Computed values

When a shorted capacitor of tetragonal (P42/nmc) Hf0.5Zr0.5O2 (100) between RuAl(110) electrodes (8 cation planes thick, ordered alloy, clamped to the polar phase's lattice, pseudocubic indices, fourfold axis in the plane along the polar phase's long axis, CsCl-type RuAl strained to fit the film, abrupt single-domain model, at the narrower of its two interfaces) is calculated with r²SCAN+rVV10 (remark: not checked against measurements), the 2D density of Zr(film)···Ru(electrode) close contacts is 6.3 per nm², the minimum distance between Zr in the film and Ru in the electrode is 2.71 Å, the avg. contact length, film Zr to electrode Ru is 3.01 Å, the 2D density of Hf(film)···Ru(electrode) close contacts is 8.8 per nm², the minimum distance between Hf in the film and Ru in the electrode is 2.86 Å and the avg. contact length, film Hf to electrode Ru is 3.31 Å.